Calculated properties

| Formula | Case | Functional | Remark | O-vacancy filling reaction energy vs. ½N$_2$ (q$_{empty}$ = 0, q$_{filled}$ = -1, E$_F$ at CBM, favorable below zero) [eV] | O-vacancy filling reaction energy vs. ½N$_2$ (q$_{empty}$ = +2, q$_{filled}$ = -1, E$_F$ at CBM, favorable below zero) [eV] |
|---|---|---|---|---|---|
| one N atom replacing one O atom in a-InGaZnO$_4$ | at an O position whose bonds measured 1.83 and 1.85 Å to Ga and 1.96 Å to Zn before the defect was introduced | DD-PBE0 | a learned potential made the glass; not checked against measurements, and a related check on crystals missed; one site in one model | -0.33 | -1.15 |